DFT results

wurtzite-type Zn0.67Mg0.33O containing Hf at 2.08% of cation sites and charge-balancing cation vacancies at 2.08% of cation sites, cell and ions relaxed to zero stress, one Zn30Mg16HfO48 SQS cell, single ferroelectric domain by HSE06 (remark: the same calculation in r2SCAN+rVV10 missed its lab check) → d33 piezoelectric coefficient 20.0 pm/V, d31 piezoelectric coefficient -7.8 pm/V, d15 piezoelectric coefficient -7.7 pm/V, d33,f piezo coefficient of a clamped thin film (c-axis direction) 10.35 pm/V
wurtzite Zn0.67Mg0.33O with Al on 12.5% of the cation sites and compensating vacancies on 6.25% of the cation sites, stress-free, one quasi-random Zn23Mg16Al6O48 cell, single domain by r²SCAN (remark: the same calculation in r2SCAN+rVV10 missed its lab check) → d33 piezoelectric coefficient 18.4 pm/V, d31 piezoelectric coefficient -7.6 pm/V, d15 piezoelectric coefficient -9.4 pm/V, d33,f piezo coefficient of a clamped thin film (c-axis direction) 9.82 pm/V
wurtzite Al0.75Sc0.25N with 4.17% of the anions replaced by As, cell and ions relaxed to zero stress, one Al36Sc12N46As2 SQS cell, single ferroelectric domain by HSE06 (remark: the same calculation in r2SCAN+rVV10 missed its lab check) → d33 piezoelectric coefficient 11.2 pm/V, d31 piezoelectric coefficient -4.2 pm/V, d15 piezoelectric coefficient -2.5 pm/V, d33,f piezo coefficient of a clamped thin film (c-axis direction) 7.51 pm/V
polar orthorhombic (Pca2_1) ZrO2, Y on 3.12% of cation sites, Ga on 3.12% of cation sites, compensating O vacancies on 1.56% of O sites, unstressed, one Zr30YGaO63 special quasi-random structure, single-domain, long axis labelled 1, positive 3 along the polarization relative to the fluorite parent phase by LDA (remark: not checked against measurements) → d33 piezoelectric coefficient -2.9 pm/V, d31 piezoelectric coefficient 2.1 pm/V, d32 piezoelectric coefficient -3.6 pm/V, d15 piezoelectric coefficient 0.3 pm/V, d24 piezoelectric coefficient 13.0 pm/V, d33,f piezo coefficient of a clamped thin film (c-axis direction) -3.57 pm/V
wurtzite GaN with Zn on 4.17% of the cation sites and Ta on 2.08% of the cation sites, stress-free, one quasi-random Ga45Zn2TaN48 cell, single domain by PBEsol (remark: the same calculation in r2SCAN+rVV10 missed its lab check) → d33 piezoelectric coefficient 2.9 pm/V, d31 piezoelectric coefficient -1.5 pm/V, d15 piezoelectric coefficient -3.2 pm/V, d33,f piezo coefficient of a clamped thin film (c-axis direction) 2.15 pm/V
wurtzite AlN with 8.33% of the anions replaced by P, Al48P4N44 supercell, zero stress, monodomain by PBEsol (remark: the same calculation in r2SCAN+rVV10 missed its lab check) → d33 piezoelectric coefficient 6.2 pm/V, d31 piezoelectric coefficient -2.4 pm/V, d15 piezoelectric coefficient -3.2 pm/V, d33,f piezo coefficient of a clamped thin film (c-axis direction) 4.80 pm/V
wurtzite-type Zn0.67Mg0.33O containing Ge at 2.08% of cation sites and charge-balancing cation vacancies at 2.08% of cation sites, cell and ions relaxed to zero stress, one Zn30Mg16GeO48 SQS cell, single ferroelectric domain by r2SCAN+rVV10 (remark: this method missed its lab check) → d33 piezoelectric coefficient 16.7 pm/V, d31 piezoelectric coefficient -7.2 pm/V, d15 piezoelectric coefficient -11.0 pm/V, d33,f piezo coefficient of a clamped thin film (c-axis direction) 8.21 pm/V
wurtzite AlN containing 12.5 at.% boron relative to total cations, cell and ions relaxed to zero stress, one Al42B6N48 SQS cell, single ferroelectric domain by HSE06 (remark: the same calculation in r2SCAN+rVV10 missed its lab check) → d33 piezoelectric coefficient 4.4 pm/V, d31 piezoelectric coefficient -1.8 pm/V, d15 piezoelectric coefficient -1.6 pm/V, d33,f piezo coefficient of a clamped thin film (c-axis direction) 3.34 pm/V
polar o-phase HfO2 with Zr on 75% of cation sites, the dopants occupying neighbouring cation planes one after another, perpendicular to the Pca2_1 c axis, at zero stress, Zr24Hf8O64 supercell without domain walls, tensor axes: 1 long axis, 3 along P (P = 0 in fluorite) by r2SCAN+rVV10 (remark: not checked against measurements) → d33 piezoelectric coefficient -2.5 pm/V, d31 piezoelectric coefficient -2.4 pm/V, d32 piezoelectric coefficient -2.7 pm/V, d15 piezoelectric coefficient -2.7 pm/V, d24 piezoelectric coefficient 7.8 pm/V, d33,f piezo coefficient of a clamped thin film (c-axis direction) -4.13 pm/V
wurtzite GaN with Zn on 33.3% of the cation sites and Ta on 16.7% of the cation sites, stress-free, one quasi-random Ga24Zn16Ta8N48 cell, single domain by LDA (remark: the same calculation in r2SCAN+rVV10 missed its lab check) → d33 piezoelectric coefficient 9.7 pm/V, d31 piezoelectric coefficient -3.7 pm/V, d15 piezoelectric coefficient -3.0 pm/V, d33,f piezo coefficient of a clamped thin film (c-axis direction) 6.44 pm/V
polar orthorhombic Hf0.5Zr0.5O2 (space group 29) with cation-site Dy at 12.5% and compensating O vacancies on 3.12% of the O sublattice, unstressed, one Hf14Zr14Dy4O62 special quasi-random structure, single-domain, long axis labelled 1, positive 3 along the polarization relative to the fluorite parent phase by PBEsol (remark: not checked against measurements; functionals disagree widely) → d33 piezoelectric coefficient -1.3 pm/V, d33,f piezo coefficient of a clamped thin film (c-axis direction) -1.58 pm/V
wurtzite Al0.67Sc0.33N containing 8.33 at.% indium relative to total cations, cell and ions relaxed to zero stress, one Al28Sc16In4N48 SQS cell, single ferroelectric domain by PBEsol (remark: the same calculation in r2SCAN+rVV10 missed its lab check) → d33 piezoelectric coefficient 25.2 pm/V, d31 piezoelectric coefficient -9.3 pm/V, d15 piezoelectric coefficient -3.2 pm/V, d33,f piezo coefficient of a clamped thin film (c-axis direction) 12.77 pm/V
wurtzite GaN containing 8.33 at.% neodymium relative to total cations, cell and ions relaxed to zero stress, one Ga44Nd4N48 SQS cell, single ferroelectric domain by HSE06 (remark: the same calculation in r2SCAN+rVV10 missed its lab check) → d33 piezoelectric coefficient 4.1 pm/V, d31 piezoelectric coefficient -2.0 pm/V, d15 piezoelectric coefficient -3.6 pm/V, d33,f piezo coefficient of a clamped thin film (c-axis direction) 2.87 pm/V
Ti-substituted Pca2₁ Hf0.5Zr0.5O2, 6.25% of cation sites, unstressed, one Hf15Zr15Ti2O64 special quasi-random structure, single-domain, long axis labelled 1, positive 3 along the polarization relative to the fluorite parent phase by PBEsol (remark: not checked against measurements) → d33 piezoelectric coefficient -2.4 pm/V, d31 piezoelectric coefficient -5.0 pm/V, d32 piezoelectric coefficient -2.7 pm/V, d15 piezoelectric coefficient -5.3 pm/V, d24 piezoelectric coefficient 8.7 pm/V, d33,f piezo coefficient of a clamped thin film (c-axis direction) -4.56 pm/V
AlN (wurtzite), La content 8.33% of all cation sites, adjacent basal planes filled in turn by La, Al44La4N48 supercell, zero stress, monodomain by r2SCAN+rVV10 (remark: this method missed its lab check) → d33 piezoelectric coefficient 6.7 pm/V, d31 piezoelectric coefficient -2.7 pm/V, d15 piezoelectric coefficient -5.8 pm/V, d33,f piezo coefficient of a clamped thin film (c-axis direction) 4.92 pm/V
wurtzite ZnO with 4.17% of the anions replaced by S, Zn48O46S2 supercell, zero stress, monodomain by r²SCAN (remark: the same calculation in r2SCAN+rVV10 missed its lab check) → d33 piezoelectric coefficient 11.2 pm/V, d31 piezoelectric coefficient -5.6 pm/V, d15 piezoelectric coefficient -12.8 pm/V, d33,f piezo coefficient of a clamped thin film (c-axis direction) 5.65 pm/V